Calculated properties

InOF [P4₂/m, No. 84] was studied in r2SCAN, where its formation enthalpy equals -2.2 eV per atom.